Calculated properties

## amorphous Ta0.8Hf0.2O2.4/4H-SiC stack
r²SCAN with hybrid band edges results
remark: a learned potential made the glass; this method failed a lab check: barrier for electrons
conduction band discontinuity (barrier for electrons): 0.452 eV

## interface between Cr(110) and TeO2(101) (paratellurite type)
r²SCAN+rVV10 with HSE06 band edges results
remark: the interface didn't stay intact
electron Schottky barrier: 2.01 eV

## interface between Pt and GaN(10-10)
r²SCAN with HSE06 band edges results
remark: this method failed its lab check
electron Schottky barrier: 1.57 eV
hole Schottky barrier: 1.59 eV
observed: Pt on GaN: Schottky barrier for electrons = 1.03 eV (n-type), Schottky barrier for holes = 0.49 eV (p-GaN, conventionally cleaned, Au-capped Pt, effective barrier, ideality factor about 2, forward I-V)

## ML ZrNCl contacted by Ti(10-11)
r²SCAN+rVV10 with HSE06 band edges results
remark: the sheet didn't stay whole; this method failed a lab check: a barrier's change between two contacts, against spectra
electron Schottky barrier: -0.326 eV
hole Schottky barrier: 3.207 eV

## Fm-3m TaN(100) on I-42d CdGeAs2(101)
r²SCAN+rVV10 with HSE06 band edges results
remark: this method failed a lab check: a barrier's change between two metals on one substrate
electron Schottky barrier: 0.07 eV
hole Schottky barrier: 0.39 eV

## interface between AgZn and 3C-SiC(110)
r²SCAN with HSE06 band edges results
remark: this method failed its lab check
electron Schottky barrier: 0.84 eV
hole Schottky barrier: 1.38 eV

## P-6m2 MoP(10-10) on Fm-3m MgS(100)
r²SCAN+rVV10 with HSE06 band edges results
remark: this method failed a lab check: a barrier's change between two metals on one substrate
electron Schottky barrier: 1.91 eV
hole Schottky barrier: 1.92 eV

## amorphous Ba0.7La0.3O1.15/GaN stack
r²SCAN with hybrid band edges results
remark: a learned potential made the glass; this method failed a lab check: barrier for electrons
conduction band discontinuity (barrier for electrons): 1.228 eV

## P6/mmm LaCu2(0001) on P-3m1 Ag2BaS2(0001)
r²SCAN+rVV10 with HSE06 band edges results
remark: this method failed a lab check: a barrier's change between two metals on one substrate
electron Schottky barrier: 0.50 eV
hole Schottky barrier: 1.48 eV

## P42/mnm MoO2(100) on Fm-3m Li2Te(110)
r²SCAN+rVV10 with HSE06 band edges results
remark: this method failed a lab check: a barrier's change between two metals on one substrate
electron Schottky barrier: 1.97 eV
hole Schottky barrier: 0.95 eV

## interface between RhSi and Si(001), with S segregation
r²SCAN with HSE06 band edges results
remark: this method failed its lab check
electron Schottky barrier: 0.57 eV
hole Schottky barrier: 0.54 eV

## I4/mmm NbGa3(001) on P-3m1 HfS2(0001)
r²SCAN+rVV10 with HSE06 band edges results
remark: this method failed a lab check: a barrier's change between two metals on one substrate
electron Schottky barrier: 0.21 eV
hole Schottky barrier: 1.64 eV